amorphous Ta50Bi35Te15 oxide | r²SCAN+rVV10 (remark: a learned potential made the glass) | density ρ 7.581 g/cm3 | elastic modulus 64.3 GPa | average cation coordination number 5.37 | bond length averaged over all bonds 2.094 Å | E_form -2.28 eV/atom
SiAlON glass (26.1 at.% Si, 11.2 at.% Al, 50.2 at.% O and 12.5 at.% N) | r²SCAN+rVV10 (remark: a learned potential made the glass) | density ρ 2.547 g/cm3 | elastic modulus 100 GPa | average cation coordination number 4.01 | bond length averaged over all bonds 1.695 Å | E_form -2.56 eV/atom